Crystal	Symmetry	Case	Functional	Remark	Formation energy [eV per atom]	measured
LuAlTa₂Se₈	Cm	-	DFT-PBE	-	-0.8	-
NiAuSn8	C222	-	DFT-PBE	doubtful: it includes the strain energy of another functional's geometry	0.0	-
Zr4Al3C6	P63/mmc	-	MACE-MPA-0 (machine-learned potential)	-	-0.6	-
PbCdS₂	I4/mcm	-	r2SCAN+rVV10	-	-0.7	-
CsBa₂PI₂	P6̄m2	-	DFT (LDA)	-	-1.6	-
MnFeCoNi	P2/m	-	DFT-PBE	-	0.1	-
LaCoZn	Pnma	-	DFT-PBE	-	-0.2	-
Mg₁₀TlGa	C2	-	DFT (r2SCAN)	-	0.0	-
SrMnGa₄O₈	Imm2	-	PBE+U	-	-2.4	-
CuInOS	Pmm2	-	MACE-MPA-0 (machine-learned potential)	-	-0.7	-
NaAgNi₂O₃	P2₁2₁2₁	-	PBE+U	-	-1.0	-
anatase (TiO₂)	-	initial symmetry C2/c	DFT (r2SCAN)	-	-3.4	formation enthalpy = -3.246 eV/atom (anatase, 298 K)
Rb2Au2I3Cl3	Fmm2	-	DFT-PBEsol	doubtful: it includes the strain energy of another functional's geometry	-0.9	-
Ga₃PAsSb	Imm2	-	DFT (LDA)	-	-0.2	-
PtS₂	P3̄m1	-	DFT (LDA)	doubtful: it includes the strain energy of another functional's geometry	-0.6	formation enthalpy = -26 kcal/mol (298 K)
ordered W₀.₅Mo₀.₅SSe	P6̄m2	-	rev-vdW-DF2	-	-0.8	-